[r2SCAN] Ta8W2Mo [C2/m, no. 12]: plasma frequency = 5.56 eV, √⟨v_F²⟩ = 4.98 ×10⁵ m/s, ρλ = 8.65 ×10⁻¹⁶ Ω m², smallest intraband plasma frequency = 5.37 eV, largest principal value of ωp = 5.90 eV, resistivity–mean free path product along the best axis = 7.96 ×10⁻¹⁶ Ω m²
[r2SCAN] L21 ScCu2Ga: partial DOS of Sc 3d states at EF per eV and Sc atom = 0.66, partial DOS of Cu 3d states at EF per eV and Cu atom = 0.091, partial DOS of Ga 4s states at EF per eV and Ga atom = 0.017, partial DOS of Ga 4p states at EF per eV and Ga atom = 0.26
[r²SCAN+rVV10] C9H15NO7S [P1, no. 1]: N 2p electron count per atom (filled states) = 4.3, band center ε_2p − E_VBM of occupied N states = -5.14 eV, S 3p electron count per atom (filled states) = 1.3, band center ε_3p − E_VBM of occupied S states = -7.26 eV
[r²SCAN+rVV10] CsTlGeOS2 [C2/m, no. 12]: electric field gradient (EFG) Vzz at germanium nuclei = 9.64 ×10²¹ V/m², Ge-site field-gradient asymmetry parameter = 0.33, modulus of the germanium nuclear quadrupole coupling e²Qq/h = 45.7 MHz, highest pure quadrupole resonance frequency of germanium = 7.55 MHz, electric field gradient (EFG) Vzz at oxygen nuclei = 8.99 ×10²¹ V/m², O-site field-gradient asymmetry parameter = 0.98
[r2SCAN] La4Ir2Sn3Ge2 [C2/m, no. 12]: N(EF) = 0.60 per eV per atom
[r2SCAN] TaNb2B6 [P6/mmm, no. 191]: E_f = -0.73 eV atom⁻¹
[r2SCAN] Sr2Zn4InGa3 [P-4m2, no. 115]: lightness in the CIE L*a*b* color space = 78, a* = -4, colour coordinate b* = 0.00, chroma C* = 4
[r2SCAN] Sc6FeTe2 [P-62m]: Bader partial charge averaged over Sc sites = 1.18 e, Bader partial charge averaged over Fe sites = -3.38 e, Bader partial charge averaged over Te sites = -1.86 e
[r2SCAN] TiNbSn2Sb2 [P4mm]: calculated band gap = 0.00 eV
[r²SCAN+rVV10] Zr4TiTe8 [R-3m, no. 166]: N(EF) = 0.45 per eV per atom
[r2SCAN] CaPbZn2F8 [I-4, no. 82]: mean Bader atomic volume of calcium = 11.4 Å³, mean Bader atomic volume of lead = 19.5 Å³, mean Bader atomic volume of zinc = 10.0 Å³, mean Bader atomic volume of fluorine = 14.3 Å³
[r2SCAN] Hf4AuZnN2 [P-6m2, no. 187]: small-sphere absorption in water over the 400–700 nm range = 18 μm²/μm³, small-sphere absorption in water over the 700–1350 nm range = 5.1 μm²/μm³
[r2SCAN] Y3Rh2Zn9 [Immm]: interband ε2 at 0.5 eV = 101, interband ε2 at 0.75 eV = 56, interband ε2 at 1 eV = 46, interband ε2 at 1.25 eV = 33, interband ε2 at 1.5 eV = 26, interband ε2 at 2 eV = 14
[r²SCAN+rVV10] Gd6IrI10 [P-1, no. 2]: Bader partial charge averaged over Gd sites = 1.63 e, Bader partial charge averaged over Ir sites = -2.90 e, Bader partial charge averaged over I sites = -0.69 e
[r²SCAN+rVV10] C8H20N22O6 [P-1, no. 2]: electron effective mass for density of states calculations = 11 mₑ, effective density of states in the conduction band at 300 K = 9.7e+20 cm⁻³, E_CB2 − E_CB1 = 0.04 eV, effective mass of a hole (m*h) = 4.0 mₑ, mh* (DOS) = 7.8 mₑ, 300 K effective density of valence-band states NV = 5.5e+20 cm⁻³
[r2SCAN] TlBrO4 [Pnma, no. 62]: mean Bader atomic volume of thallium = 29.1 Å³, mean Bader atomic volume of bromine = 9.4 Å³, mean Bader atomic volume of oxygen = 17.0 Å³